1. Bi3SbTe6 (R-3m), N on Te's site, an ordered alloy, on the 6c site with 3 Bi neighbours at a mean 3.07 Å: DD-RSH-CAM shortest N–Bi bond length, q = -1 2.23 Å, off-centre displacement of the N atom at charge -1 1.01 Å